crystal & space group & theory & remark & heat of formation [eV/atom] \\
\hline
SrPtGe$_{3}$ & No. 107 & PET-OMat-S (machine-learned potential) & - & -0.6 \\
Pb$_{3}$Si$_{3}$C$_{2}$ & No. 156 & LDA & - & 1.6 \\
Cd$_{2}$In$_{3}$ScO$_{8}$ & No. 166 & MACE-MPA-0 (machine-learned potential) & - & -1.9 \\
K2TiMoO6 & P4/mmm, no. 123 & r²SCAN & - & -2.5 \\
SiGe & Cm & r²SCAN & - & 0.0 \\
ordered Sn$_{0.25}$Ge$_{0.25}$Si$_{0.5}$O$_{2}$ & No. 5 & PBE & - & -2.1 \\
Ge$_{2}$Mn$_{2}$O$_{5}$ & No. 164 & rev-vdW-DF2 & - & -1.3 \\
ordered In$_{0.5}$Ga$_{0.5}$Se & No. 23 & LDA & - & -0.4 \\
InHgAsS$_{3}$ & No. 9 & r²SCAN+rVV10 & doubtful: it includes the strain energy of another functional's geometry & -0.2 \\
AgCuCl$_{2}$ & No. 115 & r²SCAN+D3(BJ) & doubtful: it includes the strain energy of another functional's geometry & -0.4 \\
HfSe2 & Pa-3 & PBE+D3(BJ) & - & -1.0 \\
Ti$_{5}$VC$_{6}$ & No. 12 & PBEsol & - & -0.8 \\
SbBiNAs & No. 160 & LDA & - & 0.3 \\
AuInSn$_{2}$ & No. 164 & PET-MAD-S 1.6 (machine-learned potential) & - & 0.0 \\
PbMg$_{2}$SeTe$_{2}$ & No. 44 & PBEsol & - & -0.6 \\
ordered Sn$_{0.25}$Ge$_{0.75}$ & No. 115 & PBEsol & - & 0.0 \\